Calculated properties

compound & case & theory & remark & result \\
\hline
reaction Rh(acac)(CO)2* + O* → Rh(acac)(CO)* + CO2* on Rh(211) precovered with 7.9 O per nm² & 1.78 nm² cell, acac: acetylacetonate & harmonic transition-state theory on optB88-vdW//rev-vdW-DF2 & the same calculation in rev-vdW-DF2 missed its lab check on clean surfaces' barriers; the surface itself rearranges; the layer rearranges into a higher form than its reference, and a lower one may exist; the barrier may be too high, as the path starts above the reactants' lowest state; the barrier may be too low, as DFT didn't follow the whole path; DFT didn't follow the whole path; may be too fast, as any rise to the separated fragments isn't counted & log10(k_f/s⁻¹) at 200 °C, per site at unit coverages -14.1; log10(k_f/s⁻¹) at 300 °C, per site at unit coverages -9.5; log10(k_f/s⁻¹) at 400 °C, per site at unit coverages -6.2 \\
reaction Mo(CH2CHCH2)Cp(CO)2* → Mo(CH2CHCH2)(CO)2* + (Cp)* on Mo(321) precovered with 10.8 NH per nm² & slab cell with a surface area of 1.67 nm² & harmonic transition-state theory on optB88-vdW//rev-vdW-DF2 & the same calculation in rev-vdW-DF2 missed its lab check on clean surfaces' barriers; an adsorbed state may be short-lived; it may split as it lands; the path may rise further; only an estimate, as no saddle converged; may be too fast, as any rise to the separated fragments isn't counted & log10 k_fwd (s⁻¹) at 200 °C -7.2; log10 k_fwd (s⁻¹) at 300 °C -3.8; log10 k_fwd (s⁻¹) at 400 °C -1.4 \\
bond scission in adsorbed SiCl2I2 yielding SiCl2I* + I* on the Ni/Si termination of NiSi(010) (Miller indices for b < a < c) & - & harmonic transition-state theory on r2SCAN+rVV10//rev-vdW-DF2 & the same calculation in rev-vdW-DF2 missed its lab check on barriers & log10 k_fwd (s⁻¹) at 200 °C 9.5; log10 k_fwd (s⁻¹) at 300 °C 10.1; log10 k_fwd (s⁻¹) at 400 °C 10.5; log10 of the reverse reaction rate per site in s⁻¹ at unit coverages and 300 °C -4.5; log10 γ at 300 °C, γ = reaction probability per gas-surface collision -0.1 \\
AlCl2F(ads) → AlClF(ads) + Cl(ads) on Al-terminated Ni2Al3(10-11) & - & harmonic transition-state theory on rev-vdW-DF2 & this method missed its lab check on barriers & log10 k_fwd (s⁻¹) at 200 °C 8.0; log10 k_fwd (s⁻¹) at 300 °C 8.9; log10 k_fwd (s⁻¹) at 400 °C 9.5; log10 of the reverse reaction rate per site in s⁻¹ at unit coverages and 300 °C 9.6; log10 γ at 300 °C, γ = reaction probability per gas-surface collision 0.0 \\
dissociation of adsorbed CH3CH2OH into CH3CH2O* and H* on Ru(0001) bearing 1.3 1,5-cyclooctadiene per nm² & 1.59 nm² cell, cod: 1,5-cyclooctadiene & harmonic transition-state theory on RPBE//rev-vdW-DF2 & the reactant is unbound in this method, so this means little & log10 k_fwd (s⁻¹) at 200 °C 7.0; log10 k_fwd (s⁻¹) at 300 °C 8.0; log10 k_fwd (s⁻¹) at 400 °C 8.6 \\
breakdown of COH already adsorbed on iridium (100) into OH* and adsorbed C & - & harmonic transition-state theory on rev-vdW-DF2 & this method missed its lab check on barriers & log10 k_fwd (s⁻¹) at 200 °C -1.6; log10 k_fwd (s⁻¹) at 300 °C 0.9; log10 k_fwd (s⁻¹) at 400 °C 2.6; log10 of the reverse reaction rate per site in s⁻¹ at unit coverages and 300 °C 0.0 \\
CoSi2(110) surface reaction SiI2N(C(CH3)(NCH(CH3)2))(CH(CH3)2) → iPr-amd + SiI2 (Co/Si termination, all species adsorbed) & iPr-amd: N,N'-diisopropylacetamidinate & harmonic transition-state theory on r2SCAN+rVV10//rev-vdW-DF2 & the same calculation in rev-vdW-DF2 missed its lab check on barriers; further bonds break past the saddle & log10 k_fwd (s⁻¹) at 200 °C 5.2; log10 k_fwd (s⁻¹) at 300 °C 6.4; log10 k_fwd (s⁻¹) at 400 °C 7.3 \\
elementary step AlI3* → AlI2* + I* on the Al/Cu-terminated θ-CuAl2(101) surface & - & harmonic transition-state theory on rev-vdW-DF2 & this method missed its lab check on barriers & log10 k_fwd (s⁻¹) at 200 °C 12.2; log10 k_fwd (s⁻¹) at 300 °C 12.2; log10 k_fwd (s⁻¹) at 400 °C 12.2; log10 of the reverse reaction rate per site in s⁻¹ at unit coverages and 300 °C 11.5; log10 γ at 300 °C, γ = reaction probability per gas-surface collision 0.0 \\
reaction Hf(cyclo[CCHCHCHCH])Cl* → Hf(cyclo[CCHCHCHCH])* + Cl* on Hf/N-terminated HfN(100) & - & harmonic transition-state theory on RPBE//rev-vdW-DF2 & - & log10 k_fwd (s⁻¹) at 200 °C 0.3; log10 k_fwd (s⁻¹) at 300 °C 2.5; log10 k_fwd (s⁻¹) at 400 °C 4.0; log10 of the reverse reaction rate per site in s⁻¹ at unit coverages and 300 °C 8.2 \\
the reaction Al(dmap)* → Al* + dmap* on Al/Cu-terminated η2-CuAl(001) (axes b < c < a) & dmap: 1-dimethylamino-2-propoxide & harmonic transition-state theory on optB88-vdW//rev-vdW-DF2 & the same calculation in rev-vdW-DF2 missed its lab check on barriers; DFT didn't follow the whole path & log10 k_fwd (s⁻¹) at 200 °C 0.4; log10 k_fwd (s⁻¹) at 300 °C 2.6; log10 k_fwd (s⁻¹) at 400 °C 4.2; log10 of the reverse reaction rate per site in s⁻¹ at unit coverages and 300 °C 4.1 \\
the reaction RuCp2* → Ru(Cp)* + (Cp)* on Al-terminated RuAl(100) precovered with 22.3 Ru per nm² & 1.61 nm² cell & harmonic transition-state theory on r2SCAN+rVV10//rev-vdW-DF2 & the same calculation in rev-vdW-DF2 missed its lab check on clean surfaces' barriers; may include the slab's own magnetism; an adsorbate's ring lies on the surface, and has nearly left its metal; it may split as it lands; the program warned about an electronic state; the search may have missed a lower arrangement of the layer; may be too fast, as any rise to the separated fragments isn't counted & log10 k_fwd (s⁻¹) at 200 °C 11.4; log10 k_fwd (s⁻¹) at 300 °C 11.6; log10 k_fwd (s⁻¹) at 400 °C 11.8 \\
reaction AlH(CH3)2* → Al(CH3)2* + H* on Al-terminated γ-TiAl(110) precovered with 7.3 Br per nm² & slab cell with a surface area of 1.37 nm² & harmonic transition-state theory on r2SCAN+rVV10//rev-vdW-DF2 & the same calculation in rev-vdW-DF2 missed its lab check on clean surfaces' barriers; the surface itself rearranges; the layer has a lower arrangement that the search missed; the barrier may be too high, as the path starts above the reactants' lowest state; the saddle has no imaginary mode on a rigid slab; may include a further rebuilding of the surface; the slab's lower magnetic state isn't used & log10 k_fwd (s⁻¹) at 200 °C 2.4; log10 k_fwd (s⁻¹) at 300 °C 4.1; log10 k_fwd (s⁻¹) at 400 °C 5.4 \\
the reaction Ni(CO)* → Ni* + CO* on Ni-terminated δ-Ni2Si(100) (axes b < a < c) precovered with 5.7 CO per nm² & 1.05 nm² cell & harmonic transition-state theory on optB88-vdW//rev-vdW-DF2 & the same calculation in rev-vdW-DF2 missed its lab check on clean surfaces' barriers; the surface itself rearranges; no saddle, and the path may rise further; may be too fast, as any rise to the separated fragments isn't counted & log10 k_fwd (s⁻¹) at 200 °C 3.3; log10 k_fwd (s⁻¹) at 300 °C 4.8; log10 k_fwd (s⁻¹) at 400 °C 5.9 \\
c-[C(CH3)(NCH3)N(CH3)SiH]* → SiHC(CH3)(NCH3)2* on Co(0001) & - & harmonic transition-state theory on optB88-vdW//rev-vdW-DF2 & the same calculation in rev-vdW-DF2 missed its lab check on barriers; the barrier may be far too high, as the path may not begin at the reactant's lowest pose; only an estimate, as no saddle converged & log10 k_fwd (s⁻¹) at 200 °C -13.5; log10 k_fwd (s⁻¹) at 300 °C -8.9; log10 k_fwd (s⁻¹) at 400 °C -5.6; log10(k_−1/s⁻¹), reverse step, T = 300 °C -0.4 \\
reaction SiCl* → Cl* + Si* on Si-terminated tetragonal WSi2(112) precovered with 12.1 O per nm² & slab cell with a surface area of 1.24 nm² & harmonic transition-state theory on optB88-vdW//rev-vdW-DF2 & the same calculation in rev-vdW-DF2 missed its lab check on clean surfaces' barriers; the surface itself rearranges; the layer rearranges into a higher form than its reference, and a lower one may exist; an adsorbed state may be short-lived; the barrier may be far too high, as the path may not begin at the reactant's lowest pose; the saddle has no imaginary mode on a rigid slab; may include a further rebuilding of the surface & log10 k_fwd (s⁻¹) at 200 °C 8.8; log10 k_fwd (s⁻¹) at 300 °C 9.4; log10 k_fwd (s⁻¹) at 400 °C 9.9 \\
attack of O* on Pt(acac)* forming Pt(CH3C(O)CHC(CH2)O)* and OH* on platinum (111) & acac: acetylacetonate & harmonic transition-state theory on rev-vdW-DF2 & this method missed its lab check on barriers; the barrier may be too low, as DFT didn't follow the whole path & log10(k_f/s⁻¹) at 200 °C, per site at unit coverages 1.2; log10(k_f/s⁻¹) at 300 °C, per site at unit coverages 2.9; log10(k_f/s⁻¹) at 400 °C, per site at unit coverages 4.1; log10 of the reverse reaction rate per site in s⁻¹ at unit coverages and 300 °C 2.5 \\